Computed values

At the rev-vdW-DF2//r2SCAN+rVV10 level, the etch step SOCl2(g) → Cl (on 1 Si) + SOCl (on 1 Si) (SOCl2 breaking its S-Cl bond) on pristine Si(100) in the p(2×2) asymmetric-dimer structure (simulation cell of 1.18 nm²) (remark: not checked against measurements) shows an adsorption energy before reaction (negative if bound) of -1.27 eV, a reaction energy (from the separated reactants to the product) of -2.77 eV and a reaction energy (from the separated reactants to the product, at the best site found) of -2.86 eV.